Computed values

clean GaAs (110) facet, reaction SiH4(g) → SiH3* + H* (dissociative adsorption; SiH3 goes to the As atom and H to the Ga atom) at two top atoms that face each other across a trough (bare Ga and bare As), lateral cell area of 1.35 nm² by ωB97M-V//r2SCAN+rVV10 (remark: r2SCAN+rVV10 missed its lab check on barriers) -> E_a (relative to the adsorbed state) 0.66 eV, transition state energy with respect to the isolated reactants 0.27 eV, activation energy for the back reaction 0.55 eV, ΔE‡_overall, largest rise from any state to a subsequent one 0.66 eV
adsorption structure of HfI4 on bare, non-hydroxylated m-HfO2(-111), associative (non-dissociative) adsorption at 0.76 nm⁻² by rev-vdW-DF2//r2SCAN+rVV10 (remark: not checked against measurements) -> E_ads (negative for stable adsorption) -3.26 eV
clean hexagonal La2O3(0001) after uptake of 3.3 HBr/nm², A = 1.20 nm² per surface cell by r2SCAN+rVV10 (remark: a rebuilt layer, which a real surface needn't reach) -> mean QTAIM (Bader) atomic charge in the starting surface, surface O subsequently bonded to 1 added H -1.38 e, mean net atomic charge (Bader) after modification, surface O with 1 added H neighbours -1.33 e, mean interatomic distance, prior to modification, along the O–La back bonds that stay intact, for surface O binding 1 added H 2.348 Å, avg. O-La back bond length, modified surface, intact bonds, surface O with 1 added H 2.544 Å
the aqueous cleavage of the Si-Cl bond of Si(SiH3)3-Cl (a cluster model of silicon after a halogen's etch) by OH⁻, 3 further explicit waters, etchant at 1 mol/L, direct path with no adduct by r2SCAN-D4/SMD//B3LYP-D4 (remark: this method missed its lab check) -> Δ‡G at 25 °C (greatest increase from the reactants or any preceding local minimum) 31.8 kJ/mol, per-bond log10 TST rate (rate in s⁻¹) for 1 M etchant at T = 25 °C 7.2
amorphous oxide with a metal composition of In:Ga:Zn = 3:1:1, 12 O atoms (those within 4 Å of the defect) at an O vacancy holding one H (charge -1; as H on metal; the missing O was bonded to 2 In and 2 Zn; nearest metals Zn at 1.8 Å, Zn at 1.9 Å, In at 2.1 Å, In at 2.6 Å and Zn at 3.7 Å) by r²SCAN (remark: not checked against measurements; a learned potential made the glass; it may ionize in a larger cell; metals trap two of the electrons, and in HSE06 such forms are almost never as stable as charge +1; without the cell's charged background, about 0.2 eV higher per unit of positive charge) -> site-averaged initial-state O 1s CLBE shift relative to the same sites without the defect 0.04 eV
amorphous In-Ga-Zn oxide (In:Ga:Zn = 2:1:3), In atom (bonded to 5 O; 3.96 Å from the defect) at an O vacancy holding one H (charge +1; as H on metal; the missing O was bonded to 2 In, 1 Ga and 1 Zn; nearest metals Ga at 1.7 Å, In at 2.2 Å, In at 2.5 Å, Zn at 2.5 Å and Ga at 3.2 Å) by r²SCAN (remark: such values missed their lab check, which had only other elements; a learned potential made the glass) -> quadrupole coupling constant C_Q of ¹¹⁵In 285 MHz, quadrupolar asymmetry parameter η_Q 0.29
the reaction Ni(CH3CH(CH2)CH3)Cl* → Ni(CH3C(CH2)CH3)Cl* + H* on Al-terminated Ni2Al3(10-11) by harmonic transition-state theory on r2SCAN+rVV10//rev-vdW-DF2 (remark: the same calculation in rev-vdW-DF2 missed its lab check on barriers; the barrier may be too low, as DFT didn't follow the whole path) -> log10(k_1/s⁻¹), forward step, T = 200 °C 10.8, log10(k_1/s⁻¹), forward step, T = 300 °C 11.1, log10(k_1/s⁻¹), forward step, T = 400 °C 11.3, lg(k_rev/s⁻¹) at 300 °C, site-normalised, unit coverages 9.1
ZrSi2 (Cmcm), Pt migration by the vacancy mechanism, on Si's site, paired with a vacancy of Si, axes c < a < b by r²SCAN -> QTAIM (Bader) net atomic charge of Pt at the saddle point -2.25 e, local magnetic moment on Pt in the transition state 0 Bohr magnetons, V_rel (saddle point) 6.1 Å3, shortest Pt-Si interatomic distance at the saddle point 2.27 Å, shortest Pt-Zr interatomic distance at the saddle point 2.87 Å
4H-silicon carbide (P6_3mc, #186), Ge–Mg defect pair (Ge_{Si}–Mg_{Si}), first defect on the hexagonal (h) and second on the cubic (k) Si site, net magnetic moment 2 μB when the charge is 0 and 1 μB when it is -1 by DD-r2SCAN (remark: the pair isn't bound at some charges) -> trap level E_t − E_v (0/-1) 0.83 eV, trap depth E_c − E_t (0/-1) 2.68 eV
W monomer on Mo(110) with a quarter of the first-layer atoms replaced by Mg by r2SCAN+rVV10 (remark: the added element's arrangement is assumed) -> shortest distance to an Mo atom at the most stable adsorption site 2.43 Å, h_ad at the global-minimum site (zero at the clean surface's outermost atom) 1.16 Å, q_Bader at the most stable adsorption site -0.50 e, abs(μ_spin) on the adatom (Hirshfeld, lowest site) 0.00 Bohr magnetons
Au atom dissolved interstitially in amorphous InGaZnO4, charge state +3, averaged over the lowest-energy site in each cell by r²SCAN (remark: a learned potential made the glass) -> Bader charge of Au 1.14 e, M_tot 0.0 Bohr magnetons
COOH adsorbed on Ir(111) precovered with 1.9 hfac per nm², 1.61 nm² cell, hfac: hexafluoroacetylacetonate by RPBE//rev-vdW-DF2 (remark: the same calculation in rev-vdW-DF2 missed its lab check on clean surfaces) -> ΔE_form with H2O, CH4 and H2 gases as the energy reference 2.61 eV
cubic gallium antimonide (GaSb) (F-43m, #216), beryllium on the gallium sublattice at the Sb-core 90° Shockley partial dislocation, Burgers vector 1/6⟨112⟩, line along ⟨110⟩, glide plane (111), core structure: glide set, with the double-period reconstruction, one defect per 17.3 Å of line by r²SCAN (remark: this method missed its lab check in Si; includes the potential of a charged line, which depends on the cell) -> defect–dislocation interaction energy, attraction counted as positive, Fermi energy 0.07 eV above the valence band edge 0.31 eV, defect–dislocation interaction energy, attraction counted as positive, Fermi energy 0.35 eV above the valence band edge 0.31 eV
cubic nickel monoaluminide (NiAl) (Pm-3m, #221), vacancy-mediated Nb diffusion, Ni-site substitutional–vacancy pair, vacancy also on the Ni site by r²SCAN -> local magnetic moment on Nb in the transition state 0 Bohr magnetons, V_rel (saddle point) 15.8 Å3, shortest Nb-Al interatomic distance at the saddle point 2.57 Å, shortest Nb-Ni interatomic distance at the saddle point 2.80 Å
low-cristobalite SiO2(101) (single-silanol coverage: 4.9 nm⁻²), band of the antisymmetric Mo-Cl stretch of Cl bonded to Mo (the lower in wavenumber of 2 such; one mode per cell) at the reacting site after the step O-MoCl4* + SiH4 → O-MoHCl3* + SiH3Cl (earlier: MoCl5 binds at O-H and loses Cl as HCl), A_cell = 1.6 nm² by rev-vdW-DF2 (remark: the product may have lower forms) -> bond length averaged over the stretching bonds 2.318 Å
Si dangling bond (backed by two Si and one Ge) with added H near the interface of nitrided SiO2 on Si0.75Ge0.25(110) strained to Si, depth in Si0.75Ge0.25 = 1.0 Å, relative to interface 2 by r²SCAN (remark: one site in one model; this method missed its lab check) -> equilibrium Si-H bond length, charge state 0 1.491 Å, harmonic Si-H bond-stretching frequency, q = 0 2171 cm⁻¹, fundamental Si-H stretch frequency (anharmonic), charge state 0 2102 cm⁻¹, harmonic Si–²H stretching frequency, charge state 0 1562 cm⁻¹, anharmonic Si–D stretching-mode wavenumber (q = 0) 1526 cm⁻¹
an α-In2Se3-type monolayer of Al2SeTe2 (Se-Al-Te-Al-Te from the bottom), the polar form is the one with its fourfold metal below, in a form with sixfold metals and the middle anion off-centre, on its own relaxed lattice by r²SCAN (remark: not checked against measurements) -> energy relative to the polar form 114.04 meV per 5-atom cell
Al(CH3CH(CH2)CH3)2Cl* → Al(CH3CH(CH2)CH3)2* + Cl* step on η2-CuAl(001), Al/Cu-terminated, Miller indices for b < c < a by RPBE//rev-vdW-DF2 -> transition-state energy relative to the adsorbed reactant 0.41 eV, transition-state level on the energy profile, with the gas-phase reactant as zero 0.08 eV
diamond (carbon), S–S defect pair (S_{C}–S_{C}), charge +1, spin 1/2, about C2h symmetry, nucleus: C with 4 C at 1.53 to 1.57 Å, 2.55 Å from the atom with the most spin, mean of 4 alike by PBEsol on HSE06 geometries -> ¹³C Fermi contact term a 7.92 MHz, b(¹³C) (where A∥ = a + 2b) 0.63 MHz, Voronoi spin population of the atom 0.005 electrons
the aqueous conversion of [Nb(C6H4O2)(C6H5O2)(OH)2(H2O)] (distorted octahedral, singlet, ligand bound by 3 phenolic O, protonated at phenolic O) to [Nb(C6H4O2)2(OH)(H2O)2] (pentagonal bipyramidal, singlet, ligand bound by 4 phenolic O), balanced by liquid water; ligand, in any protonation state: catecholate by LC-ωPBE-D3(BJ)/SMD//B3LYP-D4 with no outer waters (remark: not checked against measurements) -> standard-state Gibbs free energy change (25 °C) 11.2 kJ/mol
silicon (Si), Al–Se defect pair (Al_{Si}–Se_{Si}), lowest-energy configuration for each charge state by HSE06 -> change in defect formation energy at -1.5% volumetric strain under hydrostatic deformation, charge state 0 78 meV, change in defect formation energy at +1.5% volumetric strain under hydrostatic deformation, charge state 0 -79 meV, E_f(ε) − E_f(0) for charge state q = 0, biaxial strain ε = -2% in the (001) plane, most favorable orientation 89 meV, E_f(ε) − E_f(0) for charge state q = 0, biaxial strain ε = +2% in the (001) plane, most favorable orientation -179 meV, formation energy at -1% strain under [110] uniaxial stress relative to the unstrained crystal, charge state 0, energetically most favourable orientation 9 meV, formation energy at +1% strain under [110] uniaxial stress relative to the unstrained crystal, charge state 0, energetically most favourable orientation -61 meV
gas-phase ligand exchange Ni(acac)2 + SiH(CH3)3 → NiH(acac) + Si(CH3)3(OC(CH3)(CHC(CH3)(O))), acac: acetylacetonate by ωB97M-V//ωB97X-D3(BJ) (remark: not checked against measurements; the saddle lies below the separated products; a ground state's spin is unsure) -> enthalpy of activation at 298 K (triplet pathway, from separated reactants) 65.4 kJ/mol
amorphous In-Ga-Zn oxide (In:Ga:Zn = 1:1:2), Ga atom (bonded to 4 O at 1.82 to 1.88 Å), defect-free, quenched sample 7 by r2SCAN with semicore states (remark: such values missed their lab check; a learned potential made the glass) -> ⁷¹Ga quadrupolar coupling constant C_Q 19.4 MHz
a-In-Zn-O (cation ratio In:Zn = 1:2), Zn atom (bonded to 4 O; 3.68 Å from the defect) at an O vacancy (charge +2; the missing O was bonded to 2 In and 2 Zn; nearest metals Zn at 1.9 Å, In at 1.9 Å, Zn at 2.0 Å, In at 2.5 Å and Zn at 3.0 Å) by LAK on r2SCAN geometries (remark: such values missed their lab check; a learned potential made the glass) -> zinc-67 quadrupolar coupling C_Q -12.3 MHz
the reaction Al(CH3)2* + ZrCl4* → Al(CH3)2Cl* + ZrCl3* on Al-terminated D023-ZrAl3(110) by optB88-vdW//rev-vdW-DF2 (remark: this method puts whole depositions too far uphill) -> energy change of the surface reaction, each species adsorbed on its own 0.44 eV
cubic rhodium aluminide (RhAl) (Pm-3m, #221), Ca substitutional on Al, element-rich limits at μ_i = μ_i(pure element) or where a vacancy formation energy reaches zero, other compounds neglected by r²SCAN (remark: not checked against measurements) -> Ca impurity formation energy in the Rh-rich limit, referenced to bulk Ca 0.03 eV, Ca impurity formation energy in the Al-rich limit, referenced to bulk Ca 1.81 eV
a-In-Ga-O (cation ratio In:Ga = 1:5), O atom (bonded to 2 In and 2 Ga; 3.27 Å from the defect) at interstitial H (charge +1; as a hydroxyl; nearest metals Ga at 2.3 Å, Ga at 2.5 Å, In at 2.5 Å, Ga at 2.6 Å and Ga at 3.0 Å) by HSE06 on r2SCAN geometries (remark: such values missed their lab check; a learned potential made the glass) -> ¹⁷O quadrupole coupling constant (C_Q) 4.06 MHz
cubic cobalt disilicide (CoSi2) (Fm-3m, #225), osmium impurity atoms dissolved, element-rich limits at μ_i = μ_i(pure element) or where a vacancy formation energy reaches zero, other compounds neglected by optB86b-vdW on r2SCAN geometries (remark: not checked against measurements) -> Q_int (equilibrium, Co-rich, from the most stable site) 2.75 eV, Q_int (equilibrium, Si-rich, from the most stable site) 3.03 eV
amorphous oxide with a metal composition of In:Ga:Zn = 5:1:6, O atom (bonded to 4 Zn; 3.86 Å from the defect) at an O vacancy (charge 0; the missing O was bonded to 1 In, 1 Ga and 2 Zn; nearest metals Ga at 1.4 Å, Zn at 1.6 Å, Zn at 1.7 Å, In at 2.7 Å and Zn at 3.3 Å) by HSE06 on r2SCAN geometries (remark: such values missed their lab check; a learned potential made the glass; the sign means little, as η is near 1) -> ¹⁷O quadrupole coupling constant (C_Q) 1.55 MHz
cubic barium fluoride (BaF2) (Fm-3m, #225), cubic fluorite phase, [111] tensile loading, zero lateral and shear stresses by PBEsol (remark: not checked against measurements) -> engineering tensile strain at peak stress 15 %
TiN(001)/HfO2(010)/TiN(001) heterostructure with HfO2 in the monoclinic phase, Hf atom (bonded to 6 O at 2.00 to 2.36 Å and 1 N at 2.64 Å; 2.5 Å from the defect's centre; 2.8 Å into the monoclinic HfO2(010) from the electrode's outer plane) at an O vacancy (4.4 Å into the monoclinic HfO2(010) from the electrode's outer plane) in a stack by PBEsol ΔSCF on r2SCAN geometries (remark: atoms' shifts narrowly missed their lab check; one small model of the interface; the stack has a lower, rebuilt form; the oxide's binding energies are probably too high) -> offset of the solid's Fermi-referenced Hf 4f binding energy from the vacuum-referenced Hf 4f ionization energy of gaseous HfF4 -8.59 eV
reaction Ir(CH3C(O)CHC(CH2)O)(acac)* → Ir(acac)* + CH3C(O)CHC(CH2)O* on Si-terminated IrSi(011) (axes b < a < c), acac: acetylacetonate by optB88-vdW//rev-vdW-DF2 (remark: the same calculation in rev-vdW-DF2 missed its lab check; the barrier may be far too high, as the path may not begin at the reactant's lowest pose) -> transition-state energy relative to the adsorbed reactant 0.79 eV